DFT results

According to r2SCAN+rVV10, CsAg2I3 [P-4m2] has a density of 5.26 g/cm³, an energy above competing phases of 18 meV/atom and a cohesive energy of 2.68 eV/atom.

At the PBE level, LiCaCu2As2 [P63/mmc] shows a net moment of 0.00 μB per atom.

At the PBE level, tetragonal AgBa2TeO6 [I4/m] shows a largest atomic moment of 0.33 μB, a magnetisation of 0.07 T, a size of the spin polarisation at Fermi level of 24 % and a lead of parallel spins over the best other order of 2 meV per magnetic atom.

According to PBE, cubic GaTa4Te4S4 [F-43m] has a volume of 25.3 Å³ per atom.

According to r2SCAN, monoclinic Ca2Fe2SbO8 [C2] has a volume of 12.5 Å³ per atom.

At the r2SCAN level, orthorhombic Na2SiSe3 [Cmc21] shows a volume of 27.8 Å³ per atom.

According to r2SCAN, A15 Nb3Te has a shear modulus of 92 GPa and a Young's modulus of 235 GPa.

According to r2SCAN+rVV10, RbLi2Bi [Pmmn] has an energy of formation of -0.60 eV per atom.